potassium indium sulfide (KInS) (P2₁/m) by r2SCAN+SOC => calculated minimum direct band gap 1.571 eV
magnesium bismuth oxide (MgBi₄O₈) (P1̄) by GW (G0W0@HSE06) => calculated minimum direct band gap 2.593 eV